Compound; System; Theory; Remark; Segregation energy from a substitutional site in bulk Al2O3 (negative if bound) (most stable site) [eV]
Y substituting for Al at the (10-14) twin boundary in corundum Al2O3; charge state 0, one solute atom per 0.67 nm²; r²SCAN; not checked against measurements; -2.16